AlSbO3 in R-3, No. 148 was studied in r2SCAN, where its ρ equals 4.39 g/cm³, its decomposition energy (negative if stable) equals -9 meV per atom and its cohesive energy (E_coh) equals 5.29 eV per atom.
In the lab, ScO(OH) (orthorhombic, Cmcm) shows a density of 3020 kg/m³, or 3.02 g/cm³. ScO(OH) (scandium oxyhydroxide) in Cmc21, No. 36 was studied in r²SCAN+rVV10, where its ρ equals 3.10 g/cm³ and its decomposition energy (negative if stable) equals 15 meV per atom.
Pt2KN in P4/mmm, No. 123 was studied in r2SCAN, where its ρ equals 8.55 g/cm³, its cohesive energy (E_coh) equals 4.16 eV per atom and its N(EF) equals 0.61 per eV per atom.
Within r²SCAN+rVV10, BaSbI in P4/nmm, No. 129 is found to have a ρ of 5.77 g/cm³, a cohesive energy (E_coh) of 3.68 eV per atom and a N(EF) of 0.126 per eV per atom.
LiSb5S8 in P-1 was studied in r²SCAN+rVV10, where its ρ equals 4.27 g/cm³, its decomposition energy (negative if stable) equals 0 meV per atom and its cohesive energy (E_coh) equals 3.33 eV per atom.
SnMgSb2 in P-4m2, No. 115 was studied in r²SCAN+rVV10, where its ρ equals 4.69 g/cm³, its decomposition energy (negative if stable) equals 40 meV per atom, its cohesive energy (E_coh) equals 2.87 eV per atom and its N(EF) equals 0.01 per eV per atom.
Within r2SCAN, Al2Pt5Sc in I4/mmm, No. 139 is found to have a ρ of 14.82 g/cm³, a decomposition energy (negative if stable) of -29 meV per atom, a cohesive energy (E_coh) of 6.10 eV per atom and a N(EF) of 0.18 per eV per atom.
S-phase Al2CuMg was studied in PBEsol, where its ρ equals 3.64 g/cm³ and its N(EF) equals 0.27 per eV per atom.
Within r2SCAN, SnLiP in R3m, No. 160 is found to have a ρ of 3.57 g/cm³ and a cohesive energy (E_coh) of 3.12 eV per atom.
ScZrCd in I4mm was studied in r2SCAN, where its ρ equals 6.12 g/cm³, its decomposition energy (negative if stable) equals 26 meV per atom, its cohesive energy (E_coh) equals 3.79 eV per atom and its N(EF) equals 0.62 per eV per atom.
NbSnBa2O6 in Fm-3m, No. 225 was studied in r2SCAN, where its ρ equals 6.83 g/cm³, its decomposition energy (negative if stable) equals 118 meV per atom and its cohesive energy (E_coh) equals 5.81 eV per atom.
Experiment gives Mo2GaC (P63/mmc) a density of 8.79 g/cm³ (theoretical density from lattice parameters). Mo2GaC MAX phase in P63/mmc was studied in r2SCAN, where its ρ equals 8.59 g/cm³, its decomposition energy (negative if stable) equals 44 meV per atom, its cohesive energy (E_coh) equals 5.55 eV per atom and its N(EF) equals 0.54 per eV per atom.
PbTlRh2 in Fm-3m, No. 225 was studied in r2SCAN, where its ρ equals 14.05 g/cm³, its cohesive energy (E_coh) equals 3.87 eV per atom and its N(EF) equals 0.75 per eV per atom.
Tl2AcRa in Fm-3m, No. 225 was studied in r2SCAN, where its ρ equals 9.32 g/cm³, its cohesive energy (E_coh) equals 2.67 eV per atom and its N(EF) equals 0.92 per eV per atom.
Within r²SCAN+rVV10, PbCaSb2I4 in P3m1, No. 156 is found to have a ρ of 5.28 g/cm³, a decomposition energy (negative if stable) of 49 meV per atom and a cohesive energy (E_coh) of 3.01 eV per atom.
Within r2SCAN, K3BaMgSi in P4/nmm is found to have a ρ of 1.63 g/cm³, a cohesive energy (E_coh) of 2.03 eV per atom and a N(EF) of 0.511 per eV per atom.